Within r²SCAN+rVV10, an uncharged 180° domain wall in NbOI<sub>2</sub>-type NbOCl<sub>2</sub> monolayer (at +4% strain along the metal-oxygen chain axis with the other axis held, started between two pairs of chains, two walls per 4 cells) (remark: not checked against measurements; the wall may be at a saddle, and functionals differ widely) is found to have a domain-wall energy per unit length (negative when stripes are favoured) of 0.05 meV/Å, a wall width from the steepest gradient between rows of 3.7 Å and a peak polar displacement between the walls normalised to that of the uniformly polarised layer of 1.

Within r²SCAN+rVV10, SnS-type PbGeTe<sub>2</sub> monolayer with upper Ge–Te and lower Pb–Te sublayers, uncharged 180° domain wall (started on a row with an upper metal, two walls per 10 cells) (remark: not checked against measurements; the wall may be at a saddle, and functionals differ widely) is found to have a domain-wall energy per unit length (negative when stripes are favoured) of 55.61 meV/Å, a wall width from the steepest gradient between rows of 6.3 Å and a peak polar displacement between the walls normalised to that of the uniformly polarised layer of 1.15.

an uncharged 180° domain wall in an SnS-type monolayer of Ge2STe (Ge and S above, Ge and Te below) (started between two rows, two walls per 6 cells) was studied in GGA-PBEsol (remark: not checked against measurements; the wall may be at a saddle, and functionals differ widely), where its domain-wall energy per unit length (negative when stripes are favoured) equals 49.08 meV/Å and its peak polar displacement between the walls normalised to that of the uniformly polarised layer equals 0.87.